[rev-vdW-DF2//r2SCAN+rVV10] Si(100)-(2×1):Cl with one Cl on each dimer atom, etch step (*Si)SiCl3 + HCl(g) → *SiH + SiCl4(g) (HCl breaking the last Si-Si back bond; once the site has reacted with 2 HCl), simulation cell with a 1.18 nm² cross-section parallel to the surface (remark: r2SCAN+rVV10 missed its lab check on barriers; a higher saddle may lie on the way; a lower path may exist; includes the strain of a crowded layer; other bonds change too): activation barrier (from the adsorbed state) = 1.58 eV, transition-state energy (relative to the separated reactants) = 1.43 eV, reverse barrier (from the adsorbed products) = 3.25 eV, overall barrier (largest rise from any state to a later one, desorption included) = 1.58 eV
[rev-vdW-DF2//r2SCAN+rVV10] OH-terminated α-quartz SiO2(0001) (9.7 geminal silanols/nm²), etch step (*O)2Si(OH)2 + HF(g) + NH3(g) → (*O)SiF(OH)2 + *OH + NH3(g) (HF breaking the Si-O back bond, with NH3 as the proton's relay), simulation cell with a 1.44 nm² cross-section parallel to the surface (remark: r2SCAN+rVV10 missed its lab check on barriers; a lower path may exist): activation barrier (from the adsorbed state) = 1.41 eV, transition-state energy (relative to the separated reactants) = 0.21 eV, reverse barrier (from an intermediate) = 0.67 eV